{"compound": "gas-phase reaction AlMe3(NH3) → AlMe3 + NH3", "method": "ωB97M(2)//PBE0-D3(BJ)", "remark": "this method missed its lab check", "reaction enthalpy for bond cleavage at 298 K [kJ mol⁻¹]": 96.3}
{"compound": "gas-phase reaction AsCl2(OH) → AsCl2 + OH", "method": "ωB97M(2)//PBE0-D3(BJ)", "remark": "not checked against measurements", "reaction enthalpy for bond cleavage at 298 K [kJ mol⁻¹]": 361.0}
{"compound": "the gas-phase reaction Sn(NH2)3(NMe2) → Sn(NH2)2(NMe2) + NH2", "method": "ωB97M(2)//PBE0-D3(BJ)", "remark": "not checked against measurements", "reaction enthalpy for bond cleavage at 298 K [kJ mol⁻¹]": 308.0}
{"compound": "gas-phase reaction Zn(OH) → Zn + OH", "method": "ωB97M(2)//PBE0-D3(BJ)", "remark": "not checked against measurements", "reaction enthalpy for bond cleavage at 298 K [kJ mol⁻¹]": 184.2}
{"compound": "gas-phase reaction HfEt → Hf + Et", "method": "PBE0-D3(BJ)", "remark": "not checked against measurements; spin-orbit coupling is treated only roughly", "reaction enthalpy for bond cleavage at 298 K [kJ mol⁻¹]": 223.7, "ΔS_rxn at 298 K and 1 bar [J/(mol K)]": 119}
{"compound": "gas-phase reaction Hf(nPr)(NMe2)3 → Hf(NMe2)3 + nPr", "method": "r²SCAN-D4//PBE0-D3(BJ)", "remark": "not checked against measurements", "reaction enthalpy for bond cleavage at 298 K [kJ mol⁻¹]": 286.4}
{"compound": "gas-phase reaction TeI → Te + I", "method": "ωB97M-V//PBE0-D3(BJ)", "remark": "spin-orbit coupling is treated only roughly", "reaction enthalpy for bond cleavage at 298 K [kJ mol⁻¹]": 166.0, "Gibbs energy change on reaction at 298 K and 1 bar [kJ mol⁻¹]": 139, "Gibbs energy change on reaction at 500 K and 1 bar [kJ mol⁻¹]": 120, "Gibbs energy change on reaction at 700 K and 1 bar [kJ mol⁻¹]": 101}
{"compound": "gas-phase reaction HfCpCl3 → HfCpCl2 + Cl", "method": "PBE0-D3(BJ)", "remark": "not checked against measurements", "reaction enthalpy for bond cleavage at 298 K [kJ mol⁻¹]": 483.6, "ΔS_rxn at 298 K and 1 bar [J/(mol K)]": 157}
{"compound": "gas-phase reaction SiFCl3 → SiFCl2 + Cl", "method": "PBE0-D3(BJ)", "reaction enthalpy for bond cleavage at 298 K [kJ mol⁻¹]": 456.5, "ΔS_rxn at 298 K and 1 bar [J/(mol K)]": 151}
{"compound": "the gas-phase reaction FeCpEt(CO)2 → FeCpEt(CO) + CO", "method": "ωB97M(2)//PBE0-D3(BJ)", "remark": "this method missed its lab check; a ground state's spin is unsure", "reaction enthalpy for bond cleavage at 298 K [kJ mol⁻¹]": 156.7}
{"compound": "the gas-phase reaction SiH2(NMe2)2 → SiH(NMe2)2 + H", "method": "ωB97M(2)//PBE0-D3(BJ)", "reaction enthalpy for bond cleavage at 298 K [kJ mol⁻¹]": 388.3}
{"compound": "the gas-phase reaction In(NH2)2(NMe2) → In(NH2)2 + NMe2", "method": "ωB97M-V//PBE0-D3(BJ)", "remark": "not checked against measurements", "reaction enthalpy for bond cleavage at 298 K [kJ mol⁻¹]": 239.0, "Gibbs energy change on reaction at 298 K and 1 bar [kJ mol⁻¹]": 186, "Gibbs energy change on reaction at 500 K and 1 bar [kJ mol⁻¹]": 148, "Gibbs energy change on reaction at 700 K and 1 bar [kJ mol⁻¹]": 111}
{"compound": "gas-phase reaction Ga(OiPr) → Ga + OiPr", "method": "PBE0-D3(BJ)", "remark": "not checked against measurements", "reaction enthalpy for bond cleavage at 298 K [kJ mol⁻¹]": 386.1, "ΔS_rxn at 298 K and 1 bar [J/(mol K)]": 116}
{"compound": "gas-phase reaction Y(NCO)3 → Y(NCO)2 + NCO", "method": "CCSD(T)//PBE0-D3(BJ)", "remark": "not checked against measurements", "reaction enthalpy for bond cleavage at 298 K [kJ mol⁻¹]": 513.5}
{"compound": "the gas-phase reaction SiF4(PMe3) → SiF4 + PMe3", "method": "ωB97M-V//PBE0-D3(BJ)", "remark": "not checked against measurements", "reaction enthalpy for bond cleavage at 298 K [kJ mol⁻¹]": 18.8, "Gibbs energy change on reaction at 298 K and 1 bar [kJ mol⁻¹]": -25, "Gibbs energy change on reaction at 500 K and 1 bar [kJ mol⁻¹]": -57, "Gibbs energy change on reaction at 700 K and 1 bar [kJ mol⁻¹]": -89}
{"compound": "gas-phase reaction SbMe3 → SbMe2 + Me", "method": "ωB97M(2)//PBE0-D3(BJ)", "reaction enthalpy for bond cleavage at 298 K [kJ mol⁻¹]": 255.4}
{"compound": "gas-phase reaction AlMe2(acac) → AlMe2 + acac", "system": "acac: acetylacetonato", "method": "CCSD(T)//PBE0-D3(BJ)", "remark": "not checked against measurements", "reaction enthalpy for bond cleavage at 298 K [kJ mol⁻¹]": 575.3}
{"compound": "gas-phase reaction Ti(NMe2)3(OAc) → Ti(NMe2)3 + OAc", "method": "r²SCAN-D4//PBE0-D3(BJ)", "remark": "not checked against measurements", "reaction enthalpy for bond cleavage at 298 K [kJ mol⁻¹]": 465.5}
{"compound": "gas-phase reaction Sn(NMe2)(OiPr)3 → Sn(NMe2)(OiPr)2 + OiPr", "method": "r²SCAN-D4//PBE0-D3(BJ)", "remark": "not checked against measurements", "reaction enthalpy for bond cleavage at 298 K [kJ mol⁻¹]": 269.8}
{"compound": "gas-phase reaction Ba(dmae)2 → Ba(dmae) + dmae", "system": "dmae: 2-dimethylaminoethoxo", "method": "CCSD(T)//PBE0-D3(BJ)", "remark": "not checked against measurements", "reaction enthalpy for bond cleavage at 298 K [kJ mol⁻¹]": 436.9}
{"compound": "gas-phase reaction InCl2(NEt2) → InCl(NEt2) + Cl", "method": "PBE0-D3(BJ)", "remark": "not checked against measurements", "reaction enthalpy for bond cleavage at 298 K [kJ mol⁻¹]": 354.0, "ΔS_rxn at 298 K and 1 bar [J/(mol K)]": 145}
{"compound": "gas-phase reaction SnMeF3 → SnF3 + Me", "method": "ωB97M-V//PBE0-D3(BJ)", "reaction enthalpy for bond cleavage at 298 K [kJ mol⁻¹]": 300.0, "Gibbs energy change on reaction at 298 K and 1 bar [kJ mol⁻¹]": 255, "Gibbs energy change on reaction at 500 K and 1 bar [kJ mol⁻¹]": 222, "Gibbs energy change on reaction at 700 K and 1 bar [kJ mol⁻¹]": 190}
{"compound": "gas-phase reaction MoCp(allyl)(CO)2 → MoCp(allyl)(CO) + CO", "method": "ωB97M-V//PBE0-D3(BJ)", "remark": "this method missed its lab check; a ground state's spin is unsure", "reaction enthalpy for bond cleavage at 298 K [kJ mol⁻¹]": 185.9, "Gibbs energy change on reaction at 298 K and 1 bar [kJ mol⁻¹]": 138, "Gibbs energy change on reaction at 500 K and 1 bar [kJ mol⁻¹]": 104, "Gibbs energy change on reaction at 700 K and 1 bar [kJ mol⁻¹]": 70}
{"compound": "gas-phase reaction CHI3 → CI3 + H", "method": "PBE0-D3(BJ)", "reaction enthalpy for bond cleavage at 298 K [kJ mol⁻¹]": 364.4, "ΔS_rxn at 298 K and 1 bar [J/(mol K)]": 119}
{"compound": "gas-phase reaction MnCp(CO)2(NH3) → MnCp(CO)2 + NH3", "method": "ωB97M(2)//PBE0-D3(BJ)", "remark": "this method missed its lab check; far from the other functionals; a ground state's spin is unsure", "reaction enthalpy for bond cleavage at 298 K [kJ mol⁻¹]": 189.5}
{"compound": "gas-phase reaction YCp3(OMe2) → YCp3 + Me2O", "method": "ωB97M(2)//PBE0-D3(BJ)", "remark": "not checked against measurements", "reaction enthalpy for bond cleavage at 298 K [kJ mol⁻¹]": 52.4}
{"compound": "gas-phase reaction Ga(NMe2) → Ga + NMe2", "method": "PBE0-D3(BJ)", "remark": "not checked against measurements", "reaction enthalpy for bond cleavage at 298 K [kJ mol⁻¹]": 292.7, "ΔS_rxn at 298 K and 1 bar [J/(mol K)]": 132}
{"compound": "the gas-phase reaction SiEtCl3 → SiCl3 + Et", "method": "r²SCAN-D4//PBE0-D3(BJ)", "reaction enthalpy for bond cleavage at 298 K [kJ mol⁻¹]": 343.0}
{"compound": "gas-phase reaction ZnCl2(PH3) → ZnCl2 + PH3", "method": "CCSD(T)//PBE0-D3(BJ)", "remark": "not checked against measurements", "reaction enthalpy for bond cleavage at 298 K [kJ mol⁻¹]": 38.2}
{"compound": "gas-phase reaction InMe2(SiCl3) → InMe2 + SiCl3", "method": "PBE0-D3(BJ)", "remark": "not checked against measurements", "reaction enthalpy for bond cleavage at 298 K [kJ mol⁻¹]": 263.8, "ΔS_rxn at 298 K and 1 bar [J/(mol K)]": 159}
{"compound": "the gas-phase reaction TiCpCl3 → TiCl3 + Cp", "method": "ωB97M(2)//PBE0-D3(BJ)", "remark": "not checked against measurements", "reaction enthalpy for bond cleavage at 298 K [kJ mol⁻¹]": 332.1}
{"compound": "gas-phase reaction Ni(CO)3(thf) → Ni(CO)2(thf) + CO", "system": "thf: tetrahydrofuran", "method": "ωB97M(2)//PBE0-D3(BJ)", "remark": "this method missed its lab check", "reaction enthalpy for bond cleavage at 298 K [kJ mol⁻¹]": 128.4}